{"formula": "InPCl6", "sg": "P312", "xc": "vdW-DF-cx", "mean electron mass [electron masses]": 0.76}
{"formula": "Mg2InN", "sg": "P63/mmc", "xc": "DFT (PBEsol)", "volume [Å³ per atom]": 16.9}
{"formula": "alpha-AlAsO4", "case": "ε_biax = -0.75% in the (0001) plane", "xc": "DFT (PBEsol)", "energy relative to the unstrained cell [meV/atom]": 0.296, "mean in-plane stress, positive in tension [GPa]": -0.467}
{"formula": "ZrSi2CGe2", "sg": "Imm2", "case": "-3% biaxial strain in the (100) plane", "xc": "DFT (PBEsol)", "remark": "without LO-TO splitting", "top optical phonon [cm⁻¹]": 780}
{"formula": "K2SrSnS4", "sg": "I-42m", "case": "(001) in-plane biaxial strain of -4.5%, no out-of-plane cell relaxation", "xc": "hybrid DFT (HSE06)", "calculated smallest direct gap [eV]": 3.542}
{"formula": "SrRu2As2", "sg": "I4/mmm", "xc": "hybrid DFT (HSE06)", "volume [Å³ per atom]": 19.5}
{"formula": "TiRh2Al", "sg": "P4/mmm", "xc": "DFT-LDA", "energy of formation [eV per atom]": -0.95}
{"formula": "Zr2CuPdAl2", "sg": "C2/m", "xc": "hybrid DFT (HSE06)", "energy of formation [eV per atom]": -0.64}
{"formula": "B3PSb2", "sg": "P3m1", "xc": "PET-OMat-S+D3(BJ) (machine-learned potential)", "volume [Å³ per atom]": 15.7}
{"formula": "Hf3Zn2In", "sg": "P4/mmm", "case": "+0.5% uniaxial deformation along [001]", "xc": "WC", "calculated band gap [eV]": 0.00}
{"formula": "Sc3C", "sg": "P63/mcm", "xc": "DFT (PBEsol)", "density of states within about 0.2 eV of the Fermi level [states/eV per atom]": 1.625, "shear modulus (Hill average) [GPa]": 32.53, "Young's modulus (Hill average) [GPa]": 81.94, "elastic constant C11 [GPa]": 102.6, "elastic constant C12 [GPa]": 36.17, "elastic constant C13 [GPa]": 18.25}
{"formula": "RbNbO3", "sg": "R3m", "xc": "DFT (r2SCAN)", "remark": "without LO-TO splitting", "top optical phonon [cm⁻¹]": 609}
{"formula": "KTlPb2Br6", "sg": "R3", "xc": "MACE-MPA-0 (machine-learned potential)", "remark": "without LO-TO splitting", "top optical phonon [cm⁻¹]": 139}
{"formula": "SnGeSe4", "sg": "C2/m", "case": "ε_biax = -0.75% in the (100) plane", "xc": "r2SCAN+D3(BJ)", "lowest optical phonon at the zone centre (negative if imaginary) [cm⁻¹]": 70.59}
{"formula": "Ge4Sn2S4TeSe", "sg": "Cm", "case": "(001) in-plane biaxial strain of -1.5%, no out-of-plane cell relaxation", "xc": "DFT (r2SCAN)", "remark": "doubtful: it relaxed to a cell whose proportions differ from the given one's by over 8%", "energy relative to the unstrained cell [meV/atom]": 3.263, "mean in-plane stress, positive in tension [GPa]": -1.471}
{"formula": "Cd3MgS3Se", "sg": "P3m1", "xc": "DFT (r2SCAN)", "remark": "without LO-TO splitting", "top optical phonon [cm⁻¹]": 356}
{"formula": "Cu2GaAlTe4", "sg": "I-42m", "xc": "DFT (r2SCAN)", "energy of formation [eV per atom]": -0.38}
{"formula": "Co4Ti3Al", "sg": "Im-3m", "case": "on the lattice of Co4Ti3Fe", "xc": "DFT (PBEsol)", "remark": "without LO-TO splitting", "top optical phonon [cm⁻¹]": 357}
{"formula": "WMo3N4", "sg": "Pmm2", "xc": "DFT-LDA", "density of states within about 0.2 eV of the Fermi level [states/eV per atom]": 0.546}
{"formula": "La4N2S3", "sg": "C2/c", "xc": "DFT (PBEsol)", "remark": "without LO-TO splitting", "top optical phonon [cm⁻¹]": 537}
{"formula": "Sc2CuAuC", "sg": "P4/mmm", "case": "under 4 GPa pressure", "xc": "HSE03", "lowest optical phonon at the zone centre (negative if imaginary) [cm⁻¹]": 69.88}
{"formula": "RbRhS2", "sg": "R3m", "xc": "vdW-DF2", "hole mass (harmonic mean over directions) [m_e]": 1.454}
{"formula": "Co2Al2PbSi", "sg": "Imma", "case": "at the lattice parameters of Co2Al2SiGe", "xc": "HISS", "calculated band gap [eV]": 0.00}
{"formula": "InGa2BAs4", "sg": "R3m", "xc": "r2SCAN-L", "density of states within about 0.2 eV of the Fermi level [states/eV per atom]": 0.034}